Simulation summary

## amorphous SiO2 surface bearing 1.4 free OH groups per square nanometer, etch step (*O)SiF3 + HF(g) + H2O(g) → *OH + H2O(g) + SiF4(g) (HF breaking the last Si-O back bond, with H2O as the proton's relay; once the site has reacted with 2 HF), reacting Si initially has nearest neighbors F at 1.56, 1.57 and 1.58 Å and O at 1.59 Å and loses its bond to the one at 1.59 Å, 1.45 nm² cell
HSE06-D3(BJ)//r²SCAN+rVV10 with a CCSD(T) cluster correction results
remark: not checked against measurements; one patch of a glass that a learned potential made; one site of one small amorphous model; the surface is metastable, as it has a lower form
energy change on co-adsorbing the two unreacted molecules (negative means bound): -1.13 eV
relative energy of the separated products (separated reactants = 0): 0.05 eV
energy change on forming the adsorbed products from the separated reactants: -1.04 eV
E_des (both gaseous products together): 1.08 eV

## amorphous In-Ga-Zn oxide (In:Ga:Zn = 2:1:2), O atom (bonded to 4 Zn; 3.68 Å from the defect) at an O vacancy holding two H (charge +2; as one H on metal and a hydroxyl; the missing O was bonded to 3 In and 1 Zn; nearest metals Zn at 1.9 Å, In at 2.1 Å, In at 2.2 Å, Ga at 3.7 Å and In at 3.8 Å)
DFT (r2SCAN) results
remark: such values missed their lab check; a learned potential made the glass
¹⁷O QCC (C_Q): -1.59 MHz
EFG asymmetry parameter η: 0.78

## α-Ge, point defect Fe_i, at the measured lattice, charge +1, spin 3/2, about C3v symmetry, nucleus: Fe with 10 Ge at 2.52 to 2.92 Å, part of the defect and with the most spin
DD-PBE0 on HSE06 geometries results
integrated spin magnetization in the atom's Voronoi volume: 2.672 electrons

## Ga-Zn-O in the amorphous phase (Ga:Zn at. ratio 1:5), Zn atom (bonded to 4 O; 3.24 Å from the defect) at an O vacancy (charge +2; the missing O was bonded to 1 Ga and 2 Zn; nearest metals Ga at 2.4 Å, Zn at 2.7 Å, Zn at 2.7 Å, Zn at 2.7 Å and Zn at 2.8 Å)
DFT (r2SCAN) results
remark: not checked against measurements; a learned potential made the glass; without the cell's charged background, about 0.2 eV higher per unit of positive charge; with the core hole its sign may differ
initial-state chemical shift of the Zn 1s binding energy from its mean in the defect-free film: -0.10 eV
initial-state zinc 1s core-electron binding energy minus that of the same atom without the defect: 0.03 eV